{"formula": "Zr4CN", "sg": "I41md", "case": "(110) surface, 5.4 Å film", "xc": "DFT (PBEsol)", "work function Φ [eV]": 3.19}
{"formula": "Sc6IrSb2", "sg": "P-62m", "case": "(10-10) surface, 13.2 Å film", "xc": "r2SCAN meta-GGA", "work function Φ [eV]": 3.24}
{"formula": "CuNi", "case": "(001) surface slab, ~12 Å thick, outermost Cu replaced by Ag", "xc": "HSE06 hybrid DFT", "remark": "doubtful", "work function Φ [eV]": 4.04}
{"formula": "TiCr2", "case": "(10-10) film, about 8 Å thick", "xc": "optPBE-vdW", "work function Φ [eV]": 4.21}
{"formula": "CaIr2GaSi", "sg": "P4/nmm", "case": "(100) surface, 4.1 Å film", "xc": "DFT (PBEsol)", "work function Φ [eV]": 3.86}
{"formula": "CoIrSrB2", "sg": "#119", "case": "(100) face, film thickness 5.6 Å", "xc": "DFT-LDA", "work function Φ [eV]": 4.31}
{"formula": "Nb2WMo4", "sg": "Fmm2", "case": "(100) surface, 4.7 Å film", "xc": "r2SCAN meta-GGA", "work function Φ [eV]": 3.87}
{"formula": "AlNiPtMg", "sg": "#216", "case": "(110) face, film thickness 17.0 Å", "xc": "HSE06 hybrid DFT", "work function Φ [eV]": 4.39}
{"formula": "CuYbSb2", "case": "(100) surface slab, ~13 Å thick, outermost Yb replaced by Lu", "xc": "DFT-LDA", "work function Φ [eV]": 4.39}
{"formula": "Ti6CoCu5", "sg": "Cmm2", "case": "(010) surface, 19.4 Å film", "xc": "HSE06 hybrid DFT", "work function Φ [eV]": 4.28}
{"formula": "Ag2FeLa5", "case": "(010) surface slab, film thickness ~12 Å, plane indexed on the ordered lattice, Ce replacing the outermost La atoms", "xc": "r2SCAN meta-GGA", "work function Φ [eV]": 3.11}
{"formula": "CaBi", "sg": "P4/mmm", "case": "(110) surface, 5.2 Å film", "xc": "DFT-LDA", "work function Φ [eV]": 4.04}
{"formula": "In2Sb2Se3Te3", "sg": "#1", "case": "atomically thin sheet, number of layers: 1", "xc": "HISS", "remark": "doubtful", "work function Φ [eV]": 5.74}
{"formula": "MoW4S6Te4", "case": "substitutional chlorine on the sulfur site (site 2 of 6) in a sheet, substituted fraction x = 1/18", "xc": "r2SCAN meta-GGA", "remark": "doubtful: the run may have ended in a false, metastable or unconverged electronic or spin state", "work function Φ [eV]": 3.62}
{"formula": "Sc3GeS2", "case": "(001) surface slab, thickness ≈ 11 Å, indexed as {110} in the underlying cubic cell, Ga substituted for the outermost Sc", "xc": "TM", "work function Φ [eV]": 4.89}
{"formula": "Cu7Ag", "sg": "#139", "case": "(100) face, film thickness 7.3 Å", "xc": "DFT (PBEsol)", "remark": "doubtful", "work function Φ [eV]": 4.59}